Calculated properties

Q: What does HISS give for a N atom occupying an O lattice site in rock salt MgO (overall spin moment 1 μB when the defect charge is 0, 0 μB when it is -1) (remark: such values missed their lab check)?
A: The vertical PL energy, conduction band electron captured by the defect at q = 0 is 3.25 eV and the vertical absorption energy for exciting a valence band electron to the defect at charge 0 is 4.56 eV.

Task: estimate the HISS result for an O vacancy paired with a N atom occupying an O lattice site in m-HfO2 (on O bonded to 4 Hf at 2.20 Å on average and O bonded to 3 Hf at 2.08 Å on average, magnetization 1 μB per cell at charge +2 and 0 μB per cell at charge +1, not the lowest-energy form at charge +2) (remark: one charge is never the lowest (negative U); such values missed their lab check).
Answer: vertical PL energy, conduction band electron captured by the defect at q = +2 3.77 eV and E_opt (vertical), electron photoionization to the conduction band from charge +1 6.47 eV

Task: estimate the r²SCAN result for Mg on In's site next to a vacancy of In in bixbyite In2O3 [Ia-3] (on the In site with 6 O neighbours at a mean 2.18 Å and the In site with 6 O neighbours at a mean 2.19 Å, net spin 4 μB at charge +2 and 3 μB at charge +1) (remark: the same atoms are lower as another defect; one charge would lose its carrier to a band; such energies were too low in their lab check).
Answer: vertical PL energy, conduction band electron captured by the defect at q = +2 1.42 eV

Q: What does HISS give for an interstitial Ni atom paired with a substitutional Se impurity in diamond cubic Si [#227] (overall spin moment 0 μB when the defect charge is +2, 1 μB when it is +1) (remark: such values missed their lab check)?
A: The vertical PL energy, conduction band electron captured by the defect at q = +2 is 0.62 eV, the E_opt (vertical), electron photoionization to the conduction band from charge +1 is 0.75 eV, the classical (Franck-Condon) emission energy for radiative hole capture at charge +1 is 0.67 eV and the vertical absorption energy for exciting a valence band electron to the defect at charge +2 is 0.80 eV.

Task: estimate the DD-r²SCAN result for a N antisite on the O site in sinoite (Si2N2O) (overall spin moment 1 μB when the defect charge is 0, 0 μB when it is -1) (remark: such values missed their lab check).
Answer: vertical PL energy, conduction band electron captured by the defect at q = 0 3.81 eV, E_opt (vertical), electron photoionization to the conduction band from charge -1 6.12 eV, classical (Franck-Condon) emission energy for radiative hole capture at charge -1 1.92 eV and vertical absorption energy for exciting a valence band electron to the defect at charge 0 4.23 eV

Q: What does DD-r²SCAN give for an Al atom occupying a Zr lattice site in HfZrO4 [#7] (overall spin moment 2 μB when the defect charge is +1, 1 μB when it is 0) (remark: the same atoms are lower as another defect; such values missed their lab check)?
A: The vertical PL energy, conduction band electron captured by the defect at q = +1 is 4.01 eV.

Task: estimate the DD-r²SCAN result for an As vacancy paired with a Si atom occupying an As lattice site in zinc blende GaAs (overall spin moment 1 μB when the defect charge is +1, 0 μB when it is 0) (remark: one charge is never the lowest (negative U); such values missed their lab check).
Answer: vertical PL energy, conduction band electron captured by the defect at q = +1 0.58 eV and vertical absorption energy for exciting a valence band electron to the defect at charge +1 0.77 eV

Task: estimate the HISS result for a Cu vacancy in cubic Cu2O [#224] (total magnetic moment 1 μB for q = 0 and 0 μB for q = -1, metastable configuration at q = 0) (remark: such values missed their lab check).
Answer: vertical PL energy, conduction band electron captured by the defect at q = 0 2.26 eV, E_opt (vertical), electron photoionization to the conduction band from charge -1 2.48 eV, classical (Franck-Condon) emission energy for radiative hole capture at charge -1 0.38 eV and vertical absorption energy for exciting a valence band electron to the defect at charge 0 0.59 eV

Q: What does HISS give for a C vacancy paired with a Si antisite on the C site in 4H-SiC (on two quasi-cubic C lattice sites, total spin moment 0 μB in the +2 charge state and 1 μB in the +1 charge state) (remark: such values missed their lab check)?
A: The vertical PL energy, conduction band electron captured by the defect at q = +2 is 1.54 eV, the E_opt (vertical), electron photoionization to the conduction band from charge +1 is 2.76 eV, the classical (Franck-Condon) emission energy for radiative hole capture at charge +1 is 0.92 eV and the vertical absorption energy for exciting a valence band electron to the defect at charge +2 is 2.14 eV.

Q: What does HISS give for a Se atom occupying an O lattice site in monoclinic ZrO2 [#14] (O site type: 4 × Zr at mean 2.21 Å, spin polarization 1 μB at q = +5 and 0 μB at q = +4) (remark: it has rearranged away from the named sites; one charge is never the lowest (negative U); an unsure charge correction; such values missed their lab check)?
A: The vertical PL energy, conduction band electron captured by the defect at q = +5 is 4.46 eV.

Task: estimate the HSE result for a Ti atom occupying a Sn lattice site in tetragonal rutile SnO2 (overall spin moment 1 μB when the defect charge is +1, 0 μB when it is 0) (remark: such energies were too low in their lab check).
Answer: vertical PL energy, conduction band electron captured by the defect at q = +1 1.31 eV and vertical absorption energy for exciting a valence band electron to the defect at charge +1 1.55 eV

Task: estimate the HISS result for a Co atom occupying a Ti lattice site in anatase TiO2 (overall spin moment 4 μB when the defect charge is -1, 3 μB when it is -2) (remark: such values missed their lab check).
Answer: vertical PL energy, conduction band electron captured by the defect at q = -1 0.82 eV and E_opt (vertical), electron photoionization to the conduction band from charge -2 2.82 eV